Simulation summary

formula & symmetry & system & theory & result \\
\hline
TcPaGe & P4/nmm & - & r2SCAN & root-mean-square Fermi speed ⟨v_F²⟩^(1/2) 2.64 10⁵ m/s \\
Ge2As2S7 & P-1 & - & HSE06 & calculated E$_{gap}$ 3.0 eV \\
Ni$_4$ZrScB$_4$C$_2$ & P4mm & spin-orbit: if heavy & isotropic Eliashberg theory in r2SCAN & superconducting critical temperature T$_c$ from the isotropic Eliashberg equations 6.3 K \\
Tc$_5$Si$_3$ & I4/mcm & - & PBEsol & modulus of rigidity 107 GPa; E 286 GPa \\